When the ionizing collision of an electron with a free Hf(O)H molecule producing HfO + H⁺ + 2e is calculated with B2GP-PLYP-D3(BJ)//ωB97X-D3(BJ) (remark: not checked against measurements), the Eth (thermochemical, 0 K) is 15.70 eV.